Calculated properties

With PBE, we obtain for the (010) face of Pb3SSeTe in Imm2 (9.5 Å thick) a valence band maximum below the vacuum level of 4.57 eV.
With PBE+D3(BJ), we obtain for an isolated sheet of Sb2Se2Te in R-3m (3-layer-thick film) a valence band maximum below the vacuum level of 5.02 eV.
With r2SCAN, we obtain for the (110) face of zinc-blende Si0.5Ge0.5 in F-43m (hydrogen-terminated film, 11.8 Å thick) a valence band maximum below the vacuum level of 4.61 eV.
Calculations on a sheet of Ga2TeSe with LDA (remark: doubtful) yield a valence band maximum below the vacuum level of 5.45 eV.
With LDA, we obtain for an isolated sheet of BN (boron nitride) a valence band maximum below the vacuum level of 6.11 eV.
With LDA, we obtain for the (110) face of ordered Rb0.5K0.5Cl in P4/mmm (6.3 Å thick) a valence band maximum below the vacuum level of 6.23 eV.
Calculations on the (010) face of columbite titania (8.2 Å thick) with PBEsol yield a valence band maximum below the vacuum level of 7.19 eV. In the lab, TiO2 (anatase, I41/amd) shows an ionisation energy of 7.3 eV (valence band maximum relative to vacuum).
With PBE, we obtain for the (010) face of ordered Sb2Te1.5Se1.5 in Cm (4.1 Å thick) a valence band maximum below the vacuum level of 4.48 eV.